Calculated properties

| formula | symmetry | system | functional | remark | substitution energy E_sub [eV] |
|---|---|---|---|---|---|
| 2H-NbSe2 | P63/mmc | Ga substituting for Nb, 1 in 8 | DFT (PBEsol) | doubtful: it includes the strain energy of another functional's geometry | 2.6 |
| Li1 Rh1 Sb1 Sc1 | F-43m, cubic | Ru replacing Rh (Ru_Rh), 1/8 substitution | SevenNet-0 (machine-learned potential) | - | 0.9 |
| wurtzite ZnS | - | Mo replacing Zn (Mo_Zn), 1/18 substitution | DFT (PBEsol) | - | 3.7 |
| α-As2Se3 | - | Si replacing As (Si_As) (site 2 of 2), 1/16 substitution | MACE-MPA-0+D3(BJ) (machine-learned potential) | - | -0.1 |
| monoclinic YNbO4 | - | Lu replacing Y (Lu_Y), 1/4 substitution | HSE06 hybrid DFT | doubtful: it includes the strain energy of another functional's geometry | 0.3 |
| Ge1 O4 Zr1 | C2/c, monoclinic | In replacing Ge (In_Ge), 1/4 substitution | DFT-LDA | doubtful: it includes the strain energy of another functional's geometry | 2.7 |
| Cd3 S1 Se5 Zn3 | P3m1, trigonal | Ga replacing Cd (Ga_Cd) (site 3 of 3), 1/9 substitution | MACE-MPA-0 (machine-learned potential) | - | 0.3 |
| Al2 Ni1 O4 | I41/amd, tetragonal | Pb replacing Al (Pb_Al), 1/8 substitution | BEEF-vdW | doubtful: it includes the strain energy of another functional's geometry | 6.8 |
| Ni1 Sc1 Zn4 | Pmma, orthorhombic | La replacing Sc (La_Sc), 1/4 substitution | WC | doubtful: it includes the strain energy of another functional's geometry | 0.6 |
| Ca1 O5 V2 | Pmmn, orthorhombic | Al replacing vanadium (Al_V), 1/8 substitution | BEEF-vdW | doubtful: it includes the strain energy of another functional's geometry | -0.9 |
| Ge1 Si11 Sn2 | Cm, monoclinic | Ga replacing Sn (Ga_Sn) (site 1 of 2), 1/6 substitution | r2SCAN+rVV10 | doubtful | -0.4 |
| Mg2Y3Au2AgIn | Cm | Cu substituting for Au, 1 in 6 | HSE06 hybrid DFT | - | 1.4 |